[HSE06+D3] CdAt₂ (space group R-3m), 2D form, 4-layer slab: mean distance to the nearest neighbour = 3.086 Å, height between the outermost atoms = 25.05 Å, mean spacing of the layers = 7.163 Å